First-principles data

SrP2O6 (strontium metaphosphate) in P21/c, no. 14, (010)-oriented surface, top layer O, then PO, O, O and P, from the bulk band edges by r²SCAN -> VBM depth below vacuum 10.33 eV
MgPt5As in P4/mmm, (100) surface, ending in MgPt2 over Pt3As by r²SCAN -> work function φ 4.59 eV
Be5Te3Se2 in I-4m2, no. 119, (1110)-oriented surface, top layer Be5Te3Se2, then Be5Te3Se2 by r²SCAN -> shift of the outer Te atoms toward the vacuum, relative to the slab midplane 0.26 Å, shift of the outer Se atoms toward the vacuum, relative to the slab midplane -0.05 Å
diamond cubic silicon, complex formed by O in an interstitial position and Ge on a lattice site by HSE06 -> E_b (energy cost of separating the pair) for Fermi level at the valence band maximum 0.00 eV, E_b (energy cost of separating the pair) for Fermi level in the middle of the gap 0.00 eV, E_b (energy cost of separating the pair) for Fermi level at the conduction band minimum 0.00 eV, E_b (energy cost of separating the pair) for neutral pair from neutral constituents 0.00 eV
CaMg3GeN4 in Cm, no. 8, Ca vacancy by DD-RSH-CAM -> ε(−2/−1) − E_v 1.53 eV, E_c − ε(−2/−1) 1.37 eV
BaIr2O6 in P-31m, no. 162, neutral O vacancy, O-rich growth conditions by r²SCAN -> formation energy E_f 2.90 eV
MgTe (magnesium telluride) in F-43m, no. 216, interstitial Mg diffusion, ion charge: 2, path: the easiest by r2SCAN+rVV10 on a learned potential's paths -> activation barrier for hopping 0.81 eV
BaAgP3O9 in P212121, interstitial H, in the growth that favours it most by r2SCAN with HSE06 band edges -> defect formation energy at mid-gap 1.69 eV
alpha-aluminum oxide in R-3c, no. 167, Ru in an interstitial position by r2SCAN with HSE06 band edges (remark: further charges may be stable) -> ε(0/+1) − E_v 6.34 eV, E_c − ε(0/+1) 1.76 eV, ε(−2/0) − E_v 6.57 eV, E_c − ε(−2/0) 1.52 eV
3C-silicon carbide, Ca dopant on a Si site by HSE06 (remark: further charges may be stable) -> emission FWHM at 300 K for hole capture in charge state -1 0.41 eV
Al2BiSb in I-42d, no. 122, interstitial Bi by r2SCAN+rVV10 with HSE06 band edges (remark: further charges may be stable) -> emission FWHM at 300 K for hole capture in charge state -1 0.21 eV
Al1.25Ga0.75O3 in R-3c, no. 167, random solid solution by r²SCAN -> enthalpy of mixing 10.9 meV per atom, alloy interaction parameter 0.116 eV per shared site, density 4.99 g/cm³, relative excess volume V^E/V_Vegard 0.1 %
NbOBr2 (niobium oxide dibromide) in C2, no. 5, neutral Nb vacancy, Nb-rich growth conditions by r2SCAN+rVV10 -> formation energy E_f 4.98 eV
AgCuSnTe3 in P21/m, no. 11, (101)-oriented surface, top layer Sn, then Te by r2SCAN+rVV10 -> work function φ 4.73 eV
RhSbS3 in Pnma, Cl on S's site, site 4c at 0.17 0.25 0.49 by r2SCAN with HSE06 band edges -> ε(0/+1) − E_v 1.23 eV, E_c − ε(0/+1) 0.01 eV
3C-gallium(III) phosphide, complex formed by a Zn dopant on a Ga site and a Si dopant on a Ga site by r²SCAN -> E_b (energy cost of separating the pair) for Si_Ga (q = +1) + Zn_Ga (q = -1) ⇌ (Si_Ga–Zn_Ga) (q = 0) 0.36 eV
Au2(SeO3)2(SeO4) in Cmc21, no. 36, Sr dopant on an Au site, host decomposition products as atomic reservoirs by r2SCAN+rVV10 with HSE06 band edges (remark: further charges may be stable) -> formation energy in the 0 charge state with the Fermi level at the valence band maximum 2.95 eV, formation energy in the -1 charge state with the Fermi level at the valence band maximum 4.38 eV
BiScO3 in R3c, Pb on Bi's site, in the growth that favours it most by r2SCAN with HSE06 band edges -> defect formation energy at mid-gap -0.09 eV
ZnO (zinc(II) oxide) in F-43m, no. 216, (100)-oriented surface, top layer a half-occupied layer of Zn, then O by r²SCAN -> mean in-plane tensile surface stress -1.0 N/m
Zn3TeSe2 in Cc, no. 9, Te vacancy by r2SCAN+rVV10 with HSE06 band edges -> ε(0/+2) − E_v 1.03 eV, E_c − ε(0/+2) 1.24 eV
diamond-cubic Ge in Fd-3m, In on Ge's site next to interstitial F by HSE06 -> net spin magnetic moment m_s at defect charge 0 0 μ_B, net spin magnetic moment m_s at defect charge -2 0 μ_B
zinc-blende ZnSe in F-43m, no. 216, In dopant on a Zn site by HSE06 -> net spin magnetic moment m_s at defect charge +1 0 μ_B
Cr3Pt in Pm-3n, (111) surface, ending in 3 Cr over Pt by r²SCAN -> work function φ 3.95 eV
tetragonal lithium metaborate, H in an interstitial position, Δμ at the growth limit of lowest defect ΔH_f by r2SCAN with HSE06 band edges -> formation energy in the +1 charge state with the Fermi level at the valence band maximum -1.42 eV, formation energy in the 0 charge state with the Fermi level at the valence band maximum 4.64 eV, formation energy in the -1 charge state with the Fermi level at the valence band maximum 8.86 eV